Simulation summary

| Formula | System | Theory | Remark | Result |
|---|---|---|---|---|
| V_O in amorphous In-Ga-Zn-O (In:Ga:Zn = 3:2:1 at. ratio) | structure 7, 174 atoms per cell | HSE06 hybrid DFT | a learned potential made the glass; not checked against measurements | minimax barrier for long-range diffusion starting at the lowest-energy site, charge state +2 1.17 eV |
| H_i in a-In-Ga-Zn-O (In:Ga:Zn = 1:4:1) | structure 3, 174 atoms per cell | HSE06 (relaxed in HSE06) | a learned potential made the glass; the activation energy is too high, to judge by measurements | minimax barrier for long-range diffusion starting at the lowest-energy site, charge state +1 1.35 eV |